DFT results

Calculations on PbZnSSe [P3m1] with MACE-MPA-0+D3(BJ) (machine-learned potential) yield a K_0 of 20 GPa. With PET-OMat-S (machine-learned potential), we obtain for AlInGa2S6 [R3] a K_0 of 80 GPa.